zinc germanium nitride (ZnGeN₂) (space group R3̄m), on the lattice of ZnSiN2 by r²SCAN → mean nearest-neighbour distance 2.008 Å, ⟨dNN⟩ (Ge site, 6-fold coordination) 1.965 Å
AuMg₄ (space group I4/mmm) by MS-B86bl → density of electronic states g(E) within roughly 0.2 eV on either side of the Fermi level 0.351 states/eV per atom
Cu₂LiN₂ (space group I4/mmm) by r²SCAN → atomic volume 9.4 Å³/atom
AlHfIn₂ (space group I4̄m2) by optB88-vdW → atomic volume 20.8 Å³/atom
ordered Sc₀.₅In₀.₂₅Al₀.₂₅N (space group P4mm), +1.5% biaxial strain in the (001) plane by HSE06 → theoretical band-gap energy 1.39 eV
calcium bismuthide (Ca₃Bi₂) (space group P3̄m1) by HSE12s (remark: doubtful: it relaxed to a cell whose proportions differ from the given one's by over 8%) → lowest ω_opt(Γ) (< 0 if imaginary) 58.29 1/cm
ordered PdIn₀.₅Al₀.₅ (space group P6₃/mmc) by MACE-MPA-0 (machine-learned potential) → lowest ω_opt(Γ) (< 0 if imaginary) 62.06 1/cm
LaSe₄Y (space group C2/m) by LDA (remark: doubtful: it includes the strain energy of another functional's geometry) → E_f -1.62 eV atom⁻¹
barium aluminum tantalate (Ba₂AlTaO₆) (space group Fm3̄m) by SevenNet-l3i5 (machine-learned potential) (remark: without LO-TO splitting) → highest-frequency Γ mode without LO–TO splitting 744 1/cm
CMoN₅Ti₅ (space group P3m1) by r2SCAN+D3(BJ)-ATM → density of electronic states g(E) within roughly 0.4 eV on either side of the Fermi level 0.413 states/eV per atom
zinc-blende BeS (space group F-43m), +2% biaxial strain in the (110) plane, other dimensions held by sX-LDA → lowest ω_opt(Γ) (< 0 if imaginary) 550.6 1/cm
Pd5Pt (space group P4/mmm) by r²SCAN → theoretical band-gap energy 0.00 eV